| compound | symmetry | system | functional | remark | result |
|---|---|---|---|---|---|
| ScMg3Au2 | Pmc21 | (010) surface, ending in Mg over Au | DFT-r2SCAN | - | surface energy γ 0.98 J/m2 |
| Ba6Y2Ti4O17 | P63/mmc, No. 194 | (10-10) surface, top layer 2 O (out of Ba4Ti4O6), then 2 O, Ba4Ti4O4 (out of Ba4Ti4O6) and 8 O, from the bulk band edges | DFT-r2SCAN | - | IP 5.83 eV |
| Na4Ge2Se5 | P-1, No. 2 | (001) surface, top layer half a layer of Na, then Se, from the bulk band edges | r2SCAN+rVV10 | - | electron affinity 2.61 eV |
| CdGaPS | R3m, No. 160 | Si incorporated on the Ga sublattice | r2SCAN with HSE06 band edges | - | transition level ε(1+/0) measured from the VBM 2.11 eV; transition level ε(1+/0) measured down from the CBM 0.02 eV |
| rhombohedral perovskite lanthanum aluminium oxide | - | complex formed by Sr incorporated on the La sublattice and a La vacancy defect | DFT-HSE06 | Sr_La–v_La(+1) has rearranged away from the named sites; the host may rearrange around Sr_La–v_La(+1); a lower state of Sr_La–v_La(+1) may be missing | association energy ((Sr_La–Vac_La)[1+] formed from Sr_La[0] + Vac_La[1+], energy released on pairing) 1.29 eV |
| germanium | - | Cr interstitial | r2SCAN with HSE06 band edges | further charges may be stable | number of unpaired electrons in the +1 charge state 5 |
| zircon-type hafnium(IV) silicate | - | Zr_i migration, +2 charge state | DFT-r2SCAN | - | migration barrier E_m in the [0 0 1] direction 0.30 eV; upper bound on the 3D migration barrier 2.34 eV |
| GaAlO3 | R32, No. 155 | - | r2SCAN with HSE06 band edges | - | p-type doping limit above the VBM 1.05 eV; n-type Fermi-level limit below the conduction band edge 0.94 eV |
| ZnF2 | Pbcn | (001) surface, ending in F over Zn, from the bulk band edges | DFT-r2SCAN | - | IP 8.85 eV |
| Cu4SnP10 | R3m, No. 160 | (02-21) surface, top layer half a layer of P, then Cu3P | DFT-r2SCAN | - | work function φ 5.10 eV |
| CaMoSiO5 | C2/c, No. 15 | (100) surface, top layer O, then O and CaMoSiO, from the bulk band edges | DFT-HSE06 | - | electron affinity 3.98 eV |
| β-YPS | C2/m, No. 12 | (110) surface, top layer 2 O, then Y | DFT-r2SCAN | - | E − E_VBM of occupied surface states 0.47 eV; energy of the lowest unoccupied surface state below the CBM 0.16 eV; azimuthally averaged tensile surface stress 1.8 N/m |
| Ba6IrIn | C2/m, No. 12 | - | r2SCAN+rVV10 | - | E_form -0.20 eV/atom |
| TmNi4Cd | F-43m, No. 216 | (110) surface, top layer half a layer of Ni, then TmNi2Cd | DFT-r2SCAN | - | surface relaxation Δz of the outer Ni atoms (relative to the slab center, outward positive) -0.26 Å |
| W3Se4S2 | P-6m2, No. 187 | (0001) surface, top layer Se, then W, Se and S | r2SCAN+rVV10 | - | cleavage energy 16.7 meV/Å^2; azimuthally averaged tensile surface stress 0.0 N/m |
| MgCd4S5 | R3m | Tm on Cd's site, site 3a at 0 0 0.8, in the growth that favours it most | r2SCAN+rVV10 with HSE06 band edges | - | defect formation energy of the +1 charge state for E_F at the valence band edge -0.79 eV; defect formation energy of the 0 charge state for E_F at the valence band edge 1.56 eV |